Calculated properties

formula; symmetry; case; functional; remark; result
2H-AlN; -; Hf substituting for Al neighboring H at an interstitial site, lowest formation energy configuration for each q; DD-r2SCAN; not checked against measurements; "P_min (q = 0), lowest principal value of the elastic dipole tensor P_ij (P > 0 for expansion) 13.8 eV; middle principal value of the elastic dipole tensor P_ij at q = 0 (positive = expands the crystal) 13.9 eV; P_1 in the 0 charge state (elastic dipole principal values ordered P_1 ≥ P_2 ≥ P_3, positive for dilatation of the crystal) 17.5 eV"
monoclinic Ga2O3; -; Ca substituting for Ga neighboring N substituting for O, lowest formation energy configuration for each q; DD-r2SCAN; "the supercell may bias an open shell's anisotropy; not checked against measurements"; "P_min (q = +3, E_F at VBM), lowest principal value of the elastic dipole tensor P_ij (P > 0 for expansion) 17.4 eV; intermediate principal value of the force dipole tensor (elastic dipole, positive for dilation of the crystal) in the +3 charge state, E_F at the valence band top 23.1 eV; maximum principal elastic dipole, charge +3, E_F − E_VBM = 0 (positive for expansion) 33.5 eV"
3C-SiC; F-43m; Al on Si's site next to interstitial H, in its lowest form at each charge; HSE06; not checked against measurements; "P_min (q = 0), lowest principal value of the elastic dipole tensor P_ij (P > 0 for expansion) 3.8 eV; middle principal value of the elastic dipole tensor P_ij at q = 0 (positive = expands the crystal) 10.1 eV; P_1 in the 0 charge state (elastic dipole principal values ordered P_1 ≥ P_2 ≥ P_3, positive for dilatation of the crystal) 12.0 eV"
hexagonal La2O3; -; Hf substituting for La neighboring N substituting for O, lowest formation energy configuration for each q; DD-r2SCAN; "the supercell may bias an open shell's anisotropy; not checked against measurements"; "P_min (q = +3, E_F at VBM), lowest principal value of the elastic dipole tensor P_ij (P > 0 for expansion) -0.1 eV; intermediate principal value of the force dipole tensor (elastic dipole, positive for dilation of the crystal) in the +3 charge state, E_F at the valence band top 1.6 eV; maximum principal elastic dipole, charge +3, E_F − E_VBM = 0 (positive for expansion) 3.8 eV"
sinoite (Si2N2O); -; Al substituting for Si neighboring a vacant O site, lowest formation energy configuration for each q; HSE06; not checked against measurements; "P_min (q = +1, E_F at VBM), lowest principal value of the elastic dipole tensor P_ij (P > 0 for expansion) -0.3 eV; intermediate principal value of the force dipole tensor (elastic dipole, positive for dilation of the crystal) in the +1 charge state, E_F at the valence band top 9.4 eV; maximum principal elastic dipole, charge +1, E_F − E_VBM = 0 (positive for expansion) 11.8 eV"
monoclinic HfO2; P21/c; Mg substituting for Hf neighboring Ta substituting for Hf, lowest formation energy configuration for each q; HSE06; not checked against measurements; "P_min (q = -1, E_F at VBM), lowest principal value of the elastic dipole tensor P_ij (P > 0 for expansion) -8.4 eV; intermediate principal value of the force dipole tensor (elastic dipole, positive for dilation of the crystal) in the -1 charge state, E_F at the valence band top -5.7 eV; maximum principal elastic dipole, charge -1, E_F − E_VBM = 0 (positive for expansion) -1.8 eV"
fluorite CaF2; -; Na substituting for Ca neighboring a vacant F site, lowest formation energy configuration for each q; HSE06; not checked against measurements; "P_min (q = 0), lowest principal value of the elastic dipole tensor P_ij (P > 0 for expansion) -0.4 eV; middle principal value of the elastic dipole tensor P_ij at q = 0 (positive = expands the crystal) 0.2 eV; P_1 in the 0 charge state (elastic dipole principal values ordered P_1 ≥ P_2 ≥ P_3, positive for dilatation of the crystal) 0.2 eV"
c-Si; -; Sb on a lattice site neighboring Te on a lattice site, lowest formation energy configuration for each q; HSE06; the pair may not be bound; "P_min (q = +2, E_F at VBM), lowest principal value of the elastic dipole tensor P_ij (P > 0 for expansion) 13.9 eV; intermediate principal value of the force dipole tensor (elastic dipole, positive for dilation of the crystal) in the +2 charge state, E_F at the valence band top 13.9 eV; maximum principal elastic dipole, charge +2, E_F − E_VBM = 0 (positive for expansion) 18.4 eV"
zinc-blende GaAs; -; Ga-on-As antisite neighboring N substituting for As, lowest formation energy configuration for each q; HSE06; -; "P_min (q = -2, E_F at VBM), lowest principal value of the elastic dipole tensor P_ij (P > 0 for expansion) -11.5 eV; intermediate principal value of the force dipole tensor (elastic dipole, positive for dilation of the crystal) in the -2 charge state, E_F at the valence band top -10.2 eV; maximum principal elastic dipole, charge -2, E_F − E_VBM = 0 (positive for expansion) -9.4 eV"
diamond-cubic Ge; -; Al on a lattice site neighboring Bi on a lattice site, lowest formation energy configuration for each q; r²SCAN; -; "P_min (q = 0), lowest principal value of the elastic dipole tensor P_ij (P > 0 for expansion) 7.8 eV; middle principal value of the elastic dipole tensor P_ij at q = 0 (positive = expands the crystal) 8.4 eV; P_1 in the 0 charge state (elastic dipole principal values ordered P_1 ≥ P_2 ≥ P_3, positive for dilatation of the crystal) 8.4 eV"
wurtzite ZnO; -; Sc substituting for Zn, lowest formation energy configuration for each q; r²SCAN; not checked against measurements; "P_min (q = +1, E_F at VBM), lowest principal value of the elastic dipole tensor P_ij (P > 0 for expansion) 4.5 eV; intermediate principal value of the force dipole tensor (elastic dipole, positive for dilation of the crystal) in the +1 charge state, E_F at the valence band top 6.9 eV; maximum principal elastic dipole, charge +1, E_F − E_VBM = 0 (positive for expansion) 6.9 eV"
zinc-blende AlAs; F-43m; vacant Al site neighboring H at an interstitial site, lowest formation energy configuration for each q; HSE06; "the spin is unsure; not checked against measurements"; "P_min (q = 0), lowest principal value of the elastic dipole tensor P_ij (P > 0 for expansion) -2.2 eV; middle principal value of the elastic dipole tensor P_ij at q = 0 (positive = expands the crystal) -2.2 eV; P_1 in the 0 charge state (elastic dipole principal values ordered P_1 ≥ P_2 ≥ P_3, positive for dilatation of the crystal) 2.6 eV"